Calculated properties

According to optB88-vdW//rev-vdW-DF2, Mo(PhEt)2 adsorbed on Mo(110) precovered with 4.6 CN per nm² (1.75 nm² cell, PhEt: ethylbenzene) (remark: the same calculation in rev-vdW-DF2 missed its lab check on clean surfaces) has a ΔE_ads (negative for stable adsorption) of -1.77 eV and an adsorption energy difference from the bare surface (positive if weaker) of 0.34 eV.

At the HSE06-D3//r2SCAN+rVV10 level, atomic N adsorbed on Si(100)-(2×1), with one Cl on each dimer atom (coverage 0.85 per nm²) (remark: not checked against measurements; the gap nearly closes, so it's sensitive to the cell and method; a bond of the surface opens) shows a binding energy to the surface (negative if bound) of -4.60 eV and an adsorption energy relative to ½ N2 of 0.31 eV.